{"compound": "monoclinic In5PBi2Sb2", "space_group": "C2/m", "method": "GGA-PBEsol", "average nearest-neighbor distance at the 6-coordinate Bi site [Å]": 3.256}
{"compound": "monoclinic Ba2BiTaO6", "method": "HSE06", "average nearest-neighbor distance at the 6-coordinate Bi site [Å]": 2.341}
{"compound": "monoclinic TaNbAsBi", "space_group": "Pc", "method": "r²SCAN", "average nearest-neighbor distance at the 6-coordinate Bi site [Å]": 2.800}
{"compound": "monoclinic BiBr3", "space_group": "C2/m", "method": "r2SCAN+rVV10", "average nearest-neighbor distance at the 6-coordinate Bi site [Å]": 2.875}
{"compound": "Bi4Te4SeS", "space_group": "P2/m", "method": "r2SCAN+rVV10", "average nearest-neighbor distance at the 6-coordinate Bi site [Å]": 3.044}
{"compound": "monoclinic Sc4BiTe4", "space_group": "C2/m", "method": "r²SCAN", "average nearest-neighbor distance at the 6-coordinate Bi site [Å]": 2.970}